DFT results

monoclinic zirconium dioxide, V(O)-mediated N(O) diffusion, path: the lowest for long-range travel within one plane, charge +1
functional: r²SCAN
remark: a rival form or path lies close; not checked against measurements
migration volume ΔV_m = ∂E_m/∂P: -3.4 Å³
rate of change of the diffusion barrier with equibiaxial tensile strain in the (001) plane: -42 meV/%
strain derivative of the migration barrier for uniaxial stress along [100] (tensile strain positive): 8 meV/%

Ir(acac)3 adsorbed on Ir(211), acac: acetylacetonate
functional: RPBE//rev-vdW-DF2
remark: the same calculation in rev-vdW-DF2 missed its lab check
E_ad (negative = bound): -0.34 eV
E_f (vs. Ir(s), CH₄(g), H₂O(g), H₂(g)): 19.88 eV

a-WO₃ surface (4.1 OH nm⁻²) representing the native oxide of tungsten, reaction HfCpCl3 → Hf(C5H5)Cl2* + Cl* (HfCpCl3 = trichloro(cyclopentadienyl)hafnium), lateral cell area 1.46 nm², under 10 Pa of gas
functional: transition-state theory on optB88-vdW//r2SCAN+rVV10
remark: r2SCAN+rVV10 missed its lab check on sticking probabilities; one patch of a glass that a learned potential made; with estimated vibrations
log10 of the first-order rate constant for reaction of the adsorbed species, in s⁻¹, at 250 °C: 0.7

clean Cu(111), reaction RuO4 → RuO3* + O* at a full inhibitor layer of 2,2,6,6-tetramethyl-3,5-heptanedione (enol) (bound by Hthd → C11H19O2* + ½ H2; 1.3 per nm²), lateral cell area 1.48 nm², under 10 Pa of gas
functional: transition-state theory on r2SCAN+rVV10
remark: not checked against measurements; from a constrained structure, not a true saddle; the inhibitors move aside, over an unknown barrier; with estimated vibrations
Arrhenius activation energy at 250 °C, relative to the adsorbed state: 0.66 eV
log10 of the attempt frequency for reaction from the adsorbed state in s⁻¹ at 250 °C: 13.2
log10 of the first-order rate constant for reaction of the adsorbed species, in s⁻¹, at 250 °C: 6.8
lg(k_rev/s⁻¹), T = 250 °C: 10.9
log10(forward TOF / s⁻¹) at 250 °C, without the back reaction: 4.3

R-type MoSi₂N₄ bilayer with AbBcBbA BcCaCcB stacking, stacking read from the bottom up, capitals denote anions, perpendicular displacement field D/ε0, positive from bottom to top, ions clamped
functional: HSE06 on r2SCAN+rVV10 geometries
remark: not checked against measurements
theoretical band gap under an applied electric field of -2 V/nm: 1.781 eV
theoretical band gap under an applied electric field of 0 V/nm: 2.246 eV
theoretical band gap under an applied electric field of 2 V/nm: 2.029 eV

RuCl₄* + B* → RuCl₃* + BCl* on Ru(0001)
functional: rev-vdW-DF2
remark: this method missed its lab check; the saddle is only one stage's, and another may be higher; DFT didn't follow the whole path
E_a relative to separately adsorbed reactants: 0.64 eV

clean Mo(110), O atom (bonded to C, and to 3 Mo of the surface) of intact adsorbed acetic acid, θ = 0.89 nm⁻²
functional: r2SCAN ΔSCF on r2SCAN+rVV10 geometries
binding energy of the O 1s photoemission line (zero at the Fermi level, calibrated using one measured line): 531.77 eV

V_O defect in amorphous In-Zn oxide, In/Zn = 2/1, 23 sites able to capture electrons sampled, E_F − E_CBM = 0
functional: HSE06
remark: a learned potential made the glass; not checked against measurements
site fraction with stable q = +2: 96 %
site fraction with stable q = 0: 4 %

As2Se3 (C2/m), W on As's site, on the 4i site with 6 Se neighbours at a mean 2.68 Å
functional: r2SCAN+rVV10 with HSE06 band edges
remark: spin-orbit coupling matters here, and is left out; less sure for a partly filled d or f shell; a charge may not be stable; this method missed its lab check
(-4/-3) defect level above the top of the valence band: 0.99 eV
(-4/-3) defect level below the bottom of the conduction band: 0.07 eV

isolated neutral Sc–Br atom pair, lowest state found, repulsive part of V(R), classical collision of moving Br with stationary Sc, lab-frame projectile energy
functional: scalar-relativistic r2SCAN
remark: not checked against measurements
elastic stopping cross section at 278 eV: 527 eV Å²
elastic stopping cross section at 833 eV: 938 eV Å²
elastic stopping cross section at 2777 eV: 1530 eV Å²
elastic stopping cross section at 8332 eV: 2250 eV Å²

diamond-cubic germanium (Fd3̄m, no. 227), Ar hopping between interstitial positions, path: the lowest for long-range travel, charge 0
functional: PBEsol
activation energy for migration: 1.19 eV

a-InGaZnO₄ (cooling rate 270 K/ps), In atom (bonded to 6 O at 2.08 to 2.37 Å), no defects, quench #5
functional: r²SCAN
remark: such values missed their lab check, which had only other elements; a learned potential made the glass; the sign means little, as η is near 1
nuclear quadrupole interaction constant C_Q(¹¹⁵In): -127 MHz
EFG asymmetry parameter η: 0.96

zinc blende gallium arsenide, Ga(As), spin-1/2 defect with charge -1 in a roughly C_3v configuration
functional: PBEsol on HSE06 geometries
spin population summed over all As atoms: 0.46 electrons
spin population summed over all Ga atoms: 0.54 electrons

single Li atom on freestanding GaS monolayer with one S vacancy in the top S layer, adatom arriving from the upper side, at its relaxed position, 63-atom periodic layer
functional: HSE06+rVV10 on r2SCAN+rVV10 geometries
absolute HOMO level on the vacuum scale, atom side: -4.68 eV
energy of the lowest unoccupied state referenced to the atom-side vacuum level: -3.78 eV

gaseous AlOF2, name: difluorooxoaluminium
functional: binary-encounter-Bethe (BEB) theory on Hartree-Fock orbitals with an ωB97M-V threshold
remark: not checked against measurements
electron-impact total ionization cross section (TICS) at 15 eV: 0.0510 Å²
electron-impact total ionization cross section (TICS) at 20 eV: 0.577 Å²
electron-impact total ionization cross section (TICS) at 30 eV: 2.21 Å²
electron-impact total ionization cross section (TICS) at 50 eV: 3.99 Å²
electron-impact total ionization cross section (TICS) at 70 eV: 4.75 Å²
electron-impact total ionization cross section (TICS) at 100 eV: 5.09 Å²

reaction Ti(CH3CH(CH3)O)3* → Ti(CH3CH(CH3)O)2* + CH3CH(CH3)O* on N/Ti-terminated TiN(100)
functional: RPBE//rev-vdW-DF2
activation energy from the adsorbed reactant: 1.92 eV

Mo-substitutional Au in freestanding ML 2H-MoS₂
functional: HSE06
stable charge state at midgap Fermi level: 0.00 e
maximum stable charge state: 1 e
minimum stable charge state: -1 e

α-cristobalite SiO₂(101) surface with 4.9 single silanol groups per nm², band of the antisymmetric deformation of CH3 bonded to N (mixed with the antisymmetric deformation of CH3 bonded to C; scissor of CH2 bonded to C and N; 7 modes per cell) at the reacting site after the step O-H* + Hf(NEtMe)4 → O-Hf(NEtMe)3* + HNEtMe, cell area 1.6 nm²
functional: rev-vdW-DF2
remark: such values missed their lab check in r2SCAN+rVV10; the product may have lower forms
ω_harm (intensity-weighted mean): 1438 1/cm

bilayer of α-In2Se3-type Ga2S3 (fourfold side up) on α-In2Se3-type Ga2S3 (fourfold side down) in AbBcA AcBbA stacking, stacking listed bottom to top, anions in uppercase
functional: LDA
remark: not checked against measurements
total energy relative to the AbBcA BaCcB stacking: 60.52 meV per unit cell
vertical separation between the closest atomic planes of neighboring layers: 3.720 Å

bare W(110), reaction HfCp2Me2 → Hf(C5H5)2Me* + Me* (HfCp2Me2 = bis(cyclopentadienyl)dimethylhafnium) at a full inhibitor layer of butanal (bound by butanal → C4H7O* + ½ H2; 4.0 per nm²), 1.48 nm² cell, gas at 10 Pa
functional: transition-state theory on rev-vdW-DF2//r2SCAN+rVV10
remark: not checked against measurements; a product has no bond to the surface, and might desorb; from a constrained structure, not a true saddle; other bonds change too; the inhibitors move aside, over an unknown barrier; the top may be a constrained point on the way into the layer; with estimated vibrations
lg(k_rev/s⁻¹), T = 250 °C: -1.9

gaseous RuCpCl(CO)2, name: dicarbonylchloro(cyclopentadienyl)ruthenium
functional: binary-encounter-Bethe (BEB) theory on Hartree-Fock orbitals with an ωB97M-V threshold
remark: not checked against measurements; Hartree-Fock's electronic state may differ from DFT's
electron-impact total ionization cross section (TICS) at 10 eV: 0.319 Å²
electron-impact total ionization cross section (TICS) at 12 eV: 1.30 Å²
electron-impact total ionization cross section (TICS) at 15 eV: 3.46 Å²
electron-impact total ionization cross section (TICS) at 20 eV: 7.63 Å²
electron-impact total ionization cross section (TICS) at 30 eV: 14.7 Å²
electron-impact total ionization cross section (TICS) at 50 eV: 21.1 Å²

polar orthorhombic (Pca21) HfO2 with Dy on 12.5% of the cation sites and compensating vacancies on 3.12% of the O sites, stress-free, one quasi-random Hf28Dy4O62 cell
functional: LDA
remark: not checked against measurements
unit-cell edge length a: 5.191 Å
lattice constant b: 5.018 Å
c: 5.063 Å

zinc blende Si₀.₅Ge₀.₅, V(Ge), an ordered alloy, charge -2, spin 1, about D2d symmetry, nucleus: Ge with 4 Si at 2.40 to 2.42 Å, 6.37 Å from the atom with the most spin, mean of 4 alike
functional: r2SCAN on HSE06 geometries
remark: a lower, rearranged state exists; the state is in doubt; the isotropic part lacks core polarization
⁷³Ge Fermi contact hyperfine interaction: -2.35 MHz
anisotropic ⁷³Ge hyperfine coupling constant b (A∥ = a + 2b): -0.46 MHz

scandium monosilicide (Cmcm, no. 63), V_Sc-V_Si divacancy
functional: r²SCAN
remark: this method missed its lab check on diffusion in compounds; a lower path may exist; uses lower magnetic states in which it wasn't relaxed
a-axis diffusion barrier: 2.05 eV
E_a for diffusion ∥ a, including the formation energy, stoichiometric material at 300 °C: 5.46 eV
E_m along b: 2.07 eV
activation energy Q for diffusion ∥ b, defect formation energy plus migration barrier, stoichiometric compound at 300 °C: 5.48 eV